Computed values

## tetragonal WSi<sub>2</sub> (I4/mmm, tetragonal), point defect C<sub>i</sub>
RPBE + defect scattering theory results
remark: not checked against measurements; only the initial slope, as a whole at.% may add far less; may not be converged with the cell's size; another form has nearly the same energy
residual resistivity in the dilute limit (averaged over directions): 54.9 μΩ cm per at.%

## fluorinated monoclinic ZrO<sub>2</sub>(-111) surface at a F coverage of 18.0 nm⁻², reaction Zr* + F* + HCOOH(g) → Zr(HCOO)* + HF(g) at a top Zr atom (originally bonded to already come out onto the surface, 6.4 Å from its site, and has 6 F), 1.33 nm² supercell with the surface rebuilt
r2SCAN+rVV10 results
remark: not checked against measurements; includes a rearrangement of the surface; the surface has many rebuilt forms, and lower ones may exist; the surface is metastable, as it has a lower form
reaction energy of the ligand's uptake: -0.46 eV

## 8-formula-unit anatase TiO<sub>2</sub> supercell with 1 Zr substituted for Ti, (001) film at +2% biaxial strain, space group P2, the ideal anatase cell's axes a ≤ b
PBEsol on r2SCAN+rVV10 geometries results
remark: not checked against measurements
mean Born effective charge of Ti along a: 6.22 e
mean Born effective charge of Ti along b: 6.22 e
mean Born effective charge of Ti along c: 5.66 e
mean Born effective charge of Zr along a: 5.93 e
mean Born effective charge of Zr along b: 5.93 e
mean Born effective charge of Zr along c: 5.93 e

## orthorhombic Ru<sub>2</sub>Si (Pnma, orthorhombic), freestanding 0.4 nm thick membrane with (010) surface orientation, made, 2 ML, T = 300 K, I ∥ [100]
PBEsol on rescaled r2SCAN geometries results
remark: not checked against measurements; very sensitive to the Fermi level
ballistic conductance per width (Fermi level shifted by -0.2 eV): 4.90 G₀/nm
ballistic conductance per width (Fermi level shifted by -0.1 eV): 3.67 G₀/nm
ballistic conductance per width (Fermi level shifted by +0.1 eV): 4.13 G₀/nm
ballistic conductance per width (Fermi level shifted by +0.2 eV): 5.47 G₀/nm